With ωB97X-D3(BJ), we obtain for gaseous AsH2Et (name: ethylarsine) a r(As-H) (center to ligand) of 1.520 Å, a r(As-C) (center to ligand) of 1.968 Å, a C-As-H bond angle of 96 ° and a ∠H–As–H of 92 °.
Calculations on gaseous AsH2(SH) with PBE0-D3(BJ) yield an As-L bond length (L bound through H) of 1.520 Å, an As-L bond length (L bound through S) of 2.244 Å, an IAO partial charge of the central As atom of 0.19 e and a q_Bader(As), central atom of 0.84 e.
Calculations on gaseous AsH(SiH3)⁻ (singlet, anion of: hydrido(silyl)arsenic) with ωB97X-D3(BJ) yield a r(As-H) (center to ligand) of 1.532 Å, a distance between the arsenic and silicon atoms of 2.282 Å and a H-As-Si bond angle of 92 °.
With ωB97X-D3(BJ), we obtain for gaseous AsH2(OMe)⁻ (doublet, anion of: methoxyarsine) (remark: the ion is at best metastable) a r(As-H) (center to ligand) of 1.527 Å, a distance between the arsenic and oxygen atoms of 2.229 Å, a ∠H–As–H of 93 ° and a H-As-O bond angle of 86 °.